DFT results

tetragonal spinel CoMn$_2$O$_4$; r2SCAN+U; shear modulus μ 60 GPa; E 159 GPa
wolframite-type MnMoO4 (space group P2/c); the RPA on the spins' coupling (on r2SCAN+U's orbitals); RPA energy gain of ferromagnetic over antiparallel alignment -14 meV per magnetic atom
YIrGe2 (space group Immm); DFT (r2SCAN); atomic volume 18.9 Å³ per atom
monoclinic Ag$_2$Ga$_2$Te$_3$Se (space group C2, #5); r2SCAN+rVV10; theoretical density 5.92 g cm⁻³; decomposition energy (negative if stable) 9 meV per atom; atomization energy per atom 3.17 eV per atom
orthorhombic BaGd$_2$NiO$_5$ (space group Immm, #71); r2SCAN+U; shear modulus μ 70 GPa; E 181 GPa
cubic CoIn$_4$ (space group Im$\bar{3}$m, #229); DFT (r2SCAN); E$_f$ 0.01 eV per atom
cubic FeTiTe (space group F$\bar{4}$3m, #216); DFT (r2SCAN); B$_0$ 157 GPa
fluorite-type NbH$_2$; DFT (r2SCAN); theoretical density 6.71 g cm⁻³; atomization energy per atom 3.97 eV per atom; N(E$_F$) 0.311 per eV per atom [measured: cohesive energy = 4.13 eV per atom]
tetragonal AgCd$_2$InSe$_4$ (space group I$\bar{4}$2m, #121); hybrid DFT (HSE06); computed E$_g$ (direct) 1.19 eV; computed SOC-corrected band gap 1.11 eV
orthorhombic LiSrCaGe$_3$ (space group Fmmm, #69); DFT (r2SCAN); B$_0$ 46 GPa
cubic GdFe$_2$ (space group Fd$\bar{3}$m, #227), along: 1 0 0; DFT (PBEsol); ideal tensile strength (ITS) 18.5 GPa; critical tensile strain ε$_c$ at peak stress 40 %
ThMg2 (space group Fd-3m), (111) surface; DFT (r2SCAN); surface energy γ 1.06 J/m2
MnCo4Al3 (space group Pmmm), j: 0.6, double counting: fixed, bands: r2scan, kelvin: 600; r2SCAN+DMFT at 600 K with J = 0.6 eV and a fixed double counting, paramagnetic; DMFT bandgap E$_g$ in the PM phase 0.0 eV; max. long-lived local moment m$_z$ (DMFT, PM phase) 2.96 Bohr magnetons; highest DMFT-calculated instantaneous local moment along the quantization axis 3.243 Bohr magnetons
stannite Cu$_2$BeSnS$_4$; r2SCAN+rVV10; shear modulus μ 37 GPa; E 97 GPa
triclinic Ga$_4$Ge$_3$O$_{12}$ (space group P$\bar{1}$, #2); r2SCAN+rVV10; theoretical density 6.23 g cm⁻³; atomization energy per atom 4.99 eV per atom
orthorhombic Al$_2$SiTe (space group Pna2$_1$, #33); hybrid DFT (HSE06); computed E$_g$ (direct) 1.63 eV
ScMoO2 (space group C2/c); r2SCAN+U+rVV10; net spin moment 0.00 μ_B/atom
ZrNb2C2 (space group C2/c); r2SCAN+DMFT at 600 K with a fixed double counting; magnetic-ion contribution to the states at the poorer edge of the DMFT gap (0 if there is no gap or a wide band sets it) 0.00 %
hexagonal NaSrAs (space group P$\bar{6}$2m, #189); DFT (r2SCAN); theoretical density 3.80 g cm⁻³; decomposition energy (negative if stable) -74 meV per atom; atomization energy per atom 2.98 eV per atom
tetragonal MgBeSi$_2$P$_4$(100) slab (space group I$\bar{4}$, #82); DFT (r2SCAN); surface energy γ 0.96 J/m2
rhombohedral Bi$_2$GeTe$_4$ (space group R$\bar{3}$m, #166); rev-vdW-DF2; net spin moment 0.00 μ_B/atom
orthorhombic CsAuTe (space group Pmma, #51); a fit to the RPA's screening (on r2SCAN's bands); inverse screening length 1.13 Å⁻¹
tetragonal BaNi$_8$As$_4$ (space group I4/m, #87); DFT (r2SCAN); atomic volume 14.8 Å³ per atom
bcc Fe(310) slab; DFT (r2SCAN); surface energy γ 2.48 J/m2 [measured: Fe (δ, Im-3m): mean surface energy = 2.22 J/m² (high temperature, printed temperature unit doubtful)]
hexagonal Mg$_3$In (space group P6$_3$/mmc, #194); DFT (r2SCAN); shear modulus μ 13.8 GPa; E 37.5 GPa
NaMn5Cl12 (space group C2/m); r2SCAN+U+rVV10; maximum local magnetic moment 4.50 Bohr magnetons; saturation magnetization 0.68 T; energy of the lowest non-ferromagnetic order relative to the ferromagnetic state 1 meV per magnetic atom
tetragonal Ba$_3$FeSbO$_7$ (space group I4mm, #107); DFT (r2SCAN); B$_0$ 100 GPa
monoclinic ZnCrF$_5$(10$\bar{2}$) slab (space group C2/c, #15); r2SCAN+U; surface energy γ 0.57 J/m2
Ge3As2P (space group C2/m); r2SCAN+rVV10; atomic volume 22.8 Å³ per atom
AgCd2AlTe4 (space group I-42m); DD-RSH-CAM with spin-orbit coupling; computed band gap 1.98 eV
triclinic ScV$_2$O$_6$ (space group P$\bar{1}$, #2); r2SCAN+U; atomic volume 11.2 Å³ per atom
rhombohedral Zn$_2$TeSe (space group R3m, #160); hybrid DFT (HSE06); computed E$_g$ (direct) 1.51 eV; computed SOC-corrected band gap 1.22 eV [measured: ZnSe0.5Te0.5 (alloy, F-43m): band gap = 2.3 eV, band gap = 2.12 eV]